crystal	space group	case	functional	remark	result
(2×1) phase of H-covered Si(001)	-	band of the Si-H stretch of SiH bonded to three Si (2 modes per cell) at the reacting site after the step H* + H* → H2(g) (with one atom from each of two neighbouring top atoms that aren't dimerised (SiH-H and SiH-H); each site atom also has an outer H), 2.4 nm² surface cell	r2SCAN+rVV10	the product may have lower forms	intensity-weighted ⟨ν̃_harm⟩ 2153 cm⁻¹; anharmonicity-corrected wavenumber (Morse model) 2073 cm⁻¹; harmonic vibrational frequency upon H-to-D isotopic substitution 1549 cm⁻¹
monoclinic hafnium(IV) oxide	-	complex formed by a Si-on-Hf substitution and a Sr-on-Hf substitution, charge -2, C1 symmetry, local vibrational mode: the 2nd highest of 3	PBEsol at r2SCAN's lattice	its lab check passed, but had no case like this	ω_harm 859 cm⁻¹
alpha-Al2O3	R-3c	F on O's site next to interstitial H, charge 0, C1 symmetry, local vibrational mode: the 2nd highest of 3	r²SCAN	-	ω_harm 1376 cm⁻¹; harmonic vibrational frequency (80-site supercell, single k-point) 1369 cm⁻¹; harmonic wavenumber with deuterium substituted for the hydrogen atom of the defect 1012 cm⁻¹
α-cristobalite SiO2(101) with a single-silanol density of 4.9 nm⁻²	-	band of the O-H stretch of OH bonded to Hf (the higher in wavenumber of 2 such; one mode per cell) at the reacting site after the step Hf-O-H* + SiH3(NiPr2) → Hf-O-SiH3* + HNiPr2 (earlier: HfCl4 binds at O-H and loses Cl as HCl, then H2O replaces the grafted group's Cl with OH, releasing HCl (three times)), 1.6 nm² surface cell	r2SCAN+rVV10	such values missed their lab check in r2SCAN+rVV10; the product may have lower forms	harmonic vibrational wavenumber ν̃ 3854 cm⁻¹; anharmonicity-corrected wavenumber (Morse model) 3668 cm⁻¹; harmonic vibrational frequency upon H-to-D isotopic substitution 2807 cm⁻¹
clean (0001) surface of the β polymorph of Si3N4	-	band of the C-H stretch of CH3 bonded to N (the 3rd highest in wavenumber of 3 such; one mode per cell) at the reacting site after the step Hf(NEtMe)4 → Hf(NEtMe)3* + NEtMe*, 1.5 nm² surface cell	r2SCAN+rVV10	such values missed their lab check in r2SCAN+rVV10; the product may have lower forms	harmonic vibrational wavenumber ν̃ 2664 cm⁻¹; anharmonicity-corrected wavenumber (Morse model) 2533 cm⁻¹; harmonic vibrational frequency upon H-to-D isotopic substitution 1931 cm⁻¹
bare AlN(10-10)	-	band of the antisymmetric deformation of CH3 bonded to N (mixed with the umbrella of CH3 bonded to N; the lower in wavenumber of 2 such; 2 modes per cell) at the reacting site after the step SiMe3(NMe2) → SiMe3* + NMe2*, 0.9 nm² surface cell	rev-vdW-DF2	the product may have lower forms	intensity-weighted ⟨ν̃_harm⟩ 1383 cm⁻¹
Ge(100)-(2×1), with one OH and one H on each dimer, and every OH on the same side of the row	-	band of the Hf-Cl stretch of Cl bonded to Hf (the lower in wavenumber of 2 such; one mode per cell) at the reacting site after the step O-H* + HfCl4 → O-HfCl3* + HCl, 1.3 nm² cell	rev-vdW-DF2	the product may have lower forms	harmonic vibrational wavenumber ν̃ 293 cm⁻¹
wurtzite gallium mononitride	-	complex formed by an Al-on-Ga substitution and a F interstitial, charge +1, Cs symmetry, local vibrational mode: the 2nd highest of 7	RPBE at r2SCAN's lattice	may lie within the host's longitudinal optical band	ω_harm 767 cm⁻¹